Simulation summary

monoclinic HfO$_{2}$, Sn-Sn pair ($\mathrm{Sn_{Hf}}$–$\mathrm{Sn_{Hf}}$), charge -1, spin 1/2, about C1 symmetry, nucleus: O with 2 Sn at 2.05 to 2.43 Å and 2 Hf at 2.16 to 2.22 Å, 2.43 Å from the atom with the most spin | r2SCAN on HSE06 geometries (remark: this charge is never the stable one; in a test radical the isotropic part was over 25% off the all-electron value) | isotropic ¹⁷O hyperfine coupling a -81.4 MHz | axial ¹⁷O hyperfine coupling b (A∥ = a + 2b) -5.00 MHz